When pseudowollastonite-type barium germanate(100) is calculated with r²SCAN, the surface energy γ is 0.6 J/m^2.
We ran r2SCAN+rVV10 on ordered Hg₀.₂Cd₀.₈Te(112̄0) in R3m and found that its surface energy γ is 0.3 J/m^2.
We ran r2SCAN+rVV10 on Li₅Sn₂(101̄7) in R3̄m (remark: perhaps lowered by a distortion) and found that its surface energy γ is 0.7 J/m^2.
When Er₉Fe₁₀Ge₁₀(001) in Immm is calculated with r²SCAN, the surface energy γ is 1.5 J/m^2.
When AgPRbS₃(001) in P1̄ is calculated with r²SCAN, the surface energy γ is 0.2 J/m^2.
When GeNiRh(112) in Pnma (spin polarisation off) is calculated with r2SCAN+rVV10, the surface energy γ is 2.1 J/m^2.
We ran r2SCAN+U+rVV10 on Ba₂F₆OTi(311̄) in C2/m and found that its surface energy γ is 0.5 J/m^2.
When CuNbSi(210) in Pnma is calculated with r²SCAN, the surface energy γ is 2.0 J/m^2.
When Co₂Sc₅(100) in C2/c (spin polarisation off) is calculated with r²SCAN, the surface energy γ is 1.4 J/m^2.
We ran r²SCAN on Au₄In₂Na(112) in I4/mmm and found that its surface energy γ is 0.5 J/m^2.
We ran r2SCAN+rVV10 on defect chalcopyrite zinc gallium telluride(110) (remark: may be polar) and found that its surface energy γ is 0.6 J/m^2.
We ran r²SCAN on Si₃Tc₅(211) in I4/mcm and found that its surface energy γ is 2.3 J/m^2.
We ran r2SCAN+rVV10 on Bi₂SrTe₄(0001) in R3̄m and found that its surface energy γ is 0.1 J/m^2.
When Hf₃O₈Si(013) in C2 is calculated with r²SCAN, the surface energy γ is 1.6 J/m^2.
When Cd₃O₂Sc₉(022̄1) in P3̄m1 is calculated with r²SCAN, the surface energy γ is 1.3 J/m^2.
We ran r2SCAN+rVV10 on C₅Ca₄CoNi₂(201) in C2/m and found that its surface energy γ is 1.2 J/m^2.
We ran r²SCAN on the (001) surface of Mg2Ni5B4 in C2/m (no spin) (remark: perhaps lowered by a distortion) and found that its surface energy γ is 1.4 J/m^2.
When eta-Fe₃NW₃(111) is calculated with r²SCAN, the surface energy γ is 2.5 J/m^2.
We ran r²SCAN on In₃MgY₅(112̄2) in P6₃/mcm and found that its surface energy γ is 1.1 J/m^2.
We ran r²SCAN on CdMg₂S₄Zn(100) in Pmn2₁ and found that its surface energy γ is 0.6 J/m^2.
We ran r²SCAN on Se₃Zr₂(112̄0) in R3̄ and found that its surface energy γ is 0.7 J/m^2.
We ran r²SCAN on Ni₃RuSi₂(010) in Pmc2₁ (spin polarisation off) and found that its surface energy γ is 2.1 J/m^2.
When Ba₂OSb₂Zn₂(112̄8) in P6₃/mmc is calculated with r2SCAN+rVV10, the surface energy γ is 0.8 J/m^2.
We ran r²SCAN on the (131) surface of LaCuGe2 in Cmcm and found that its surface energy γ is 0.9 J/m^2.
We ran r²SCAN on dinickel boride(211) in I4/mcm (spin polarisation off) and found that its surface energy γ is 2.4 J/m^2.
When MnO₆Ti₂Zn(101̄4) in R3 is calculated with r2SCAN+U, the surface energy γ is 1.0 J/m^2.
When As₂La₃Te(101̄) in C2/m is calculated with r²SCAN, the surface energy γ is 0.6 J/m^2.
We ran r²SCAN on CuNOSi(110) in Cmce and found that its surface energy γ is 1.8 J/m^2.
We ran r²SCAN on Fe₃Mn₃O₁₆P₄(101̄) in P1̄ and found that its surface energy γ is 0.7 J/m^2.
When BiP₂Se₆Tl(102̄) in P2₁/c is calculated with r2SCAN+rVV10, the surface energy γ is 0.3 J/m^2.
We ran r²SCAN on Sb₂Sc₃Se(010) in Immm and found that its surface energy γ is 0.5 J/m^2.
We ran r²SCAN on MgN₂Ti₄(130) in Cmcm and found that its surface energy γ is 1.7 J/m^2.